First-principles data

Crystal, Space group, System, Method, Remark, Result
KLiTe, P4/nmm, +3% biaxial strain in the (001) plane, r2SCAN+D3(BJ), doubtful, hole mass (harmonic mean over directions) 0.716 m_e
cubic BAs (boron arsenide), "F-43m, no. 216", constrained to the BP lattice, GLLB-SC, -, hole mass (harmonic mean over directions) 0.233 m_e
tetragonal Ruddlesden-Popper Sr3Hf2O7, -, under 6 GPa, SCAN, -, hole mass (harmonic mean over directions) 1.366 m_e
tetragonal La2ScAlO6, "P4/mmm, no. 123", -, DFT-PBEsol, doubtful, hole mass (harmonic mean over directions) 0.997 m_e
rhombohedral AlF3 (aluminum fluoride), "R-3c, no. 167", constrained to the RhF3 lattice, DFT-PBE, doubtful, hole mass (harmonic mean over directions) 2.788 m_e
Y3NbO7, Cmmm, -, GLLB-SC, -, hole mass (harmonic mean over directions) 1.658 m_e
rhombohedral Ga2ScAlO6, "R3, no. 146", -, DFT-PBE, doubtful, hole mass (harmonic mean over directions) 2.205 m_e
rhombohedral Y2ScGaN4, "R-3m, no. 166", uniaxially strained by -4.5% along [1-100], DFT-PBEsol, -, "hole mass (harmonic mean over directions) 0.474 m_e; energy relative to the unstrained cell 19.34 meV/atom; uniaxial stress, positive in tension -12.03 GPa"